BiMgK (space group P4/nmm); r2SCAN+rVV10; shear modulus 14.8 GPa; Young's modulus 36.8 GPa; Poisson ratio 0.24; density 4.57 g/cm³; hydrostatic bulk modulus 23.7 GPa; universal anisotropy index 0.61
Bi₂Pd₅Sb₂ (space group C2/m); r2SCAN meta-GGA; formation energy -0.24 eV per atom
Th₂TlLi₃Te₆ (space group C2/m); r2SCAN+rVV10; calculated band gap 0.43 eV
Ag₂RhMg₃ (space group P4/mmm); r2SCAN meta-GGA; elastic constant (C11) 131 GPa; elastic constant (C12) 60.6 GPa; elastic constant (C13) 68.2 GPa; elastic constant (C33) 97.3 GPa; elastic constant (C44) 59.3 GPa; elastic constant (C66) 55.3 GPa
ZrTl (space group P4/mmm); r2SCAN meta-GGA; states at Fermi level with spin-orbit coupling 0.59 per eV per atom
Bi₂La₆Sb₃Te (space group C2/m); r2SCAN+rVV10; plasma frequency 2.60 eV; rms Fermi velocity 6.28 ×10⁵ m/s; resistivity times mean free path 47.3 ×10⁻¹⁶ Ω m²; lowest plasma frequency 2.27 eV; highest plasma frequency 2.81 eV; resistivity times mean free path along best axis 41.4 ×10⁻¹⁶ Ω m²
CaCuSb2 (space group P4/nmm); r2SCAN meta-GGA; field gradient Vzz (Ca) 0.16 ×10²¹ V/m²; field gradient's asymmetry (Ca) 0.00; quadrupole coupling size (Ca) 0.159 MHz; highest NQR line (Ca) 0.034 MHz; field gradient Vzz (Cu) 0.23 ×10²¹ V/m²; field gradient's asymmetry (Cu) 0.00
ScTe4 (space group P4/mcc); r2SCAN+rVV10; plasma frequency 2.93 eV; rms Fermi velocity 5.30 ×10⁵ m/s; resistivity times mean free path 33.1 ×10⁻¹⁶ Ω m²; lowest plasma frequency 0.83 eV; highest plasma frequency 3.55 eV; resistivity times mean free path along best axis 23.1 ×10⁻¹⁶ Ω m²
CaVP4O12 (space group C2/c); HSE06 hybrid DFT; calculated least direct gap 3.95 eV
InPF6 (space group R-3m); r2SCAN meta-GGA; shear modulus 6.4 GPa; Young's modulus 17.1 GPa; Poisson ratio 0.34; density 3.59 g/cm³; hydrostatic bulk modulus 17.5 GPa; universal anisotropy index 1.5
Y2ScZn (space group Imm2); r2SCAN meta-GGA; permittivity at 633 nm (ε1) 0.72; permittivity at 633 nm (ε2) 16
Rh₂Ba₃O₉ (space group R3̄c); r2SCAN meta-GGA; energy above hull 0.0 meV/atom; cohesive energy 4.84 eV/atom; density 6.31 g/cm³
Ag₃Ca₃P (space group Cmcm); r2SCAN meta-GGA; permittivity at 633 nm (ε1) -0.47; permittivity at 633 nm (ε2) 14
AlCuNi (space group Cmcm); r2SCAN meta-GGA; colour CIELAB (L*) 79; colour CIELAB (a*) 2; colour CIELAB (b*) 23; colour CIELAB (C*) 23
Zr6RuIn (space group R-3); r2SCAN meta-GGA; quadrupole coupling size (Ru) 8.04 MHz; highest NQR line (Ru) 2.41 MHz; field gradient Vzz (In) -0.60 ×10²¹ V/m²; field gradient's asymmetry (In) 0.00; quadrupole coupling size (In) 11.2 MHz; highest NQR line (In) 1.87 MHz
AlZnZr₄ (space group I422); r2SCAN meta-GGA; formation energy -0.28 eV per atom